{"compound": "unsupported (111) nanosheet comprising 8 cationic layers of m-ZrO2 (P21/c)", "system": "relaxed in-plane lattice parameters, as-cut surface areas, clean surfaces", "method": "one-shot HSE06 on r²SCAN+rVV10 orbitals and geometries", "remark": "not checked against measurements; the k-mesh can miss a band edge", "ionisation energy I (mean of top and bottom faces) [eV]": 7.90, "electron affinity E_vac − EC (avg. of both sides) [eV]": 2.60, "calculated band gap (counting any surface states) [eV]": 5.31}
{"compound": "a free-standing (001) film of 6 cation layers cut from monoclinic (P21/c) HfO2", "system": "with 1 × (3 O replaced by 2 N) on each face per 26 Å² cell", "method": "one-shot HSE06 on r²SCAN+rVV10 orbitals and geometries", "remark": "this method missed its lab check; the k-mesh can miss a band edge", "ionization energy from the bulk VBM averaged over both surfaces [eV]": 8.83}
{"compound": "a free-standing (100) film of 6 cation layers cut from polar orthorhombic (Pca21) Hf0.5Zr0.5O2", "system": "polar axis c, Hf and Zr in alternate planes, 1×2 cell, bare, doped with 2 N for O and 1 O vacancy per 51 Å² cell, dopants in the second cation layer at the face with the lower vacuum level before doping", "method": "one-shot HSE06 on r²SCAN+rVV10 orbitals and geometries", "remark": "not checked against measurements; the k-mesh can miss a band edge", "ionisation energy (face with the higher vacuum level before doping) [eV]": 7.95, "ionisation energy (face with the lower vacuum level before doping) [eV]": 7.96, "electron affinity (face with the higher vacuum level before doping) [eV]": 2.99, "electron affinity (face with the lower vacuum level before doping) [eV]": 3.00, "calculated band gap (counting any surface states) [eV]": 4.96}
{"compound": "isolated slab of 6 cation layers cleaved from bulk brookite TiO2 parallel to (001)", "system": "indexed with a = 9.2 Å, b = 5.4 Å, c = 5.1 Å, coverage of 7 H2O per 50 Å² on each surface", "method": "one-shot HSE06 on r²SCAN+rVV10 orbitals and geometries", "remark": "not checked against measurements; some molecules are loosely bound and turn easily; sensitive to the arrangement of H; the k-mesh can miss a band edge", "ionisation energy I (mean of top and bottom faces) [eV]": 7.61}
{"compound": "unsupported (11-20) slab of corundum-type α-Al2O3 (space group R-3c) containing 6 cation layers", "system": "hkl for a 4.8 × 4.8 × 13.0 Å cell, 1 O_ads (peroxo) per 36 Å² cell per side", "method": "one-shot HSE06 on r²SCAN+rVV10 orbitals and geometries", "remark": "not checked against measurements; the k-mesh can miss a band edge", "ionisation energy I (mean of top and bottom faces) [eV]": 8.63, "electron affinity E_vac − EC (avg. of both sides) [eV]": 2.77, "calculated band gap (counting any surface states) [eV]": 5.85}